{"compound": "B4 zinc monoxide", "system": "Mo at the Zn position, charge +3, spin 1/2, about Cs symmetry, nucleus: O with 4 Zn at 1.94 to 1.98 Å, 4.02 Å from the atom with the most spin, mean of 2 alike", "method": "DD-PBE0 on HSE06 geometries", "¹⁷O Fermi contact term [MHz]": -2.35, "electron–nuclear dipolar coupling constant T for ¹⁷O (A∥ = A_iso + 2T) [MHz]": -0.53, "Voronoi spin population of the atom [electrons]": 0.002}
{"compound": "monoclinic HfO2", "space_group": "P21/c", "system": "Si on Hf's site next to interstitial N, charge +2, spin 1/2, about C1 symmetry, nucleus: O with 1 N at 1.30 Å and 2 Hf at 2.18 to 2.41 Å, 1.3 Å from the atom with the most spin", "method": "r2SCAN on HSE06 geometries", "remark": "in a test radical the isotropic part was over 25% off the all-electron value", "¹⁷O Fermi contact term [MHz]": -30.6, "electron–nuclear dipolar coupling constant T for ¹⁷O (A∥ = A_iso + 2T) [MHz]": -36.4}
{"compound": "alpha-aluminum(III) oxide", "system": "complex of Ga at the Al position and La at the Al position, charge -1, spin 1/2, about C1 symmetry, nucleus: O with 3 Al at 1.79 to 1.91 Å and 1 Ga at 2.00 Å, 2.0 Å from the atom with the most spin", "method": "PBEsol on HSE06 geometries", "remark": "this charge is never the stable one", "¹⁷O Fermi contact term [MHz]": -127, "electron–nuclear dipolar coupling constant T for ¹⁷O (A∥ = A_iso + 2T) [MHz]": -13.8, "quadrupolar coupling constant χ of oxygen-17 [MHz]": 1.60, "Voronoi spin population of the atom [electrons]": 0.096}
{"compound": "cassiterite (tin(IV) oxide)", "system": "Cd at the Sn position, charge 0, spin 1, about D2h symmetry, nucleus: O with 2 Sn at 2.04 Å and 1 Cd at 2.12 Å, 3.02 Å from the atom with the most spin, mean of 2 alike", "method": "PBEsol on HSE06 geometries", "¹⁷O Fermi contact term [MHz]": -16.3, "electron–nuclear dipolar coupling constant T for ¹⁷O (A∥ = A_iso + 2T) [MHz]": -14.4, "quadrupolar coupling constant χ of oxygen-17 [MHz]": 7.76, "Voronoi spin population of the atom [electrons]": 0.184}